DFT results

| compound | symmetry | case | functional | remark | electron band mass [m0] |
|---|---|---|---|---|---|
| Sc2InN3 | Immm | - | GGA-PBEsol | - | 0.41 |
| CsLuS$_{2}$ | R-3m | - | GGA-PBEsol | - | 0.42 |
| ordered Hf$_{0.5}$Zr$_{0.5}$O$_{2}$ | P-4m2 | - | GGA-PBEsol | - | 0.80 |
| BaSrHfSnO6 | F-43m | 1 + 1 superlattice | LDA | - | 0.35 |
| CsSnBr2Cl | P4/mmm | - | r²SCAN | - | 0.13 |
| ordered Al$_{0.5}$Ga$_{0.5}$P$_{0.5}$As$_{0.5}$ | Pmm2 | 1/1 SL | PBE+D3 | - | 0.31 |
| ordered W$_{0.5}$Mo$_{0.5}$STe$_{0.5}$Se$_{0.5}$ | P3m1 | 2/2 SL | PBE+D3(BJ) | doubtful: the gap is so narrow that the bands may be inverted | 0.67 |
| RbLaZr$_{2}$O$_{6}$ | Amm2 | - | GGA-PBEsol | doubtful | 0.74 |